theta-phase CuAl$_{2}$, (112)[1$\bar{1}$0] symmetric tilt GB, Zr on Al site, solute coverage of one atom per 0.83 nm² by DFT-PBEsol (remark: not checked against measurements) => segregation energy from a substitutional site in bulk CuAl2 (negative if bound) (most stable site) -0.39 eV
Ti substituting for Cu at the coincidence interface of Al-terminated θ-CuAl$_{2}$(001) with two sheets of graphene, a single solute atom per 1.08 nm², 3:20 in-plane cell ratio, misoriented by 15°, graphene strained 3.5%/-0.4% by r²SCAN+rVV10 (remark: not checked against measurements; an idealized interface, with no sites tried inside the graphene; may depend strongly on the coverage) => segregation energy from a substitutional site in bulk CuAl2 (negative if bound) (most stable site) -0.32 eV